First-principles data

LDA (VWN) run on LaMo2Sn2C (lanthanum molybdenum tin carbide) in No. 123 finished: calculated band gap = 0.00 eV
DFT (PBEsol) run on NaAgO2 (sodium silver oxide) in No. 15 finished: lowest optical phonon at the zone centre (negative if imaginary) = 109.7 cm⁻¹, mean electronic relative permittivity = 4.754, long-wavelength refractive index (mean over directions) = 2.180
r²SCAN+SOC run on intermetallic MoRu3 in No. 139 finished: density of states within about 0.2 eV of the Fermi level = 0.854 states/eV per atom, mean Fermi velocity = 5.129 10⁵ m/s
rVV10 run on P4Te3 in R-3m, at 1.5 GPa (remark: without LO-TO splitting) finished: highest zone-center phonon = 318 cm⁻¹
WC run on CdGe3C2 in No. 156, at a pressure of 5 GPa finished: density of states within about 0.2 eV of the Fermi level = 0.256 states/eV per atom
PET-OMat-S (machine-learned potential) run on Co4CuAgAl2 in Cmmm, +4.5% biaxial strain in the (001) plane, other dimensions held finished: energy relative to the unstrained cell = 43.72 meV/atom, mean in-plane stress, positive in tension = 11.29 GPa
HSE12s run on Ag2TaPO6 in P-1 finished: calculated band gap = 3.99 eV
SG4 run on intermetallic TaRuCo in No. 194, at a pressure of 6 GPa finished: density of states within about 0.2 eV of the Fermi level = 0.643 states/eV per atom
GW (G₀W₀@r²SCAN) run on SnGe2SiO8 in No. 65 finished: calculated band gap = 4.41 eV
r2SCAN meta-GGA run on intermetallic LaCu2ZnHg in No. 22 finished: volume = 19.5 Å³ per atom
r²SCAN+D3(BJ) run on CsSiS3 in P-1 finished: electron effective mass = 0.96 electron masses
DFT-LDA run on Zr4Rh4AsP3 in No. 215 finished: volume = 17.2 Å³ per atom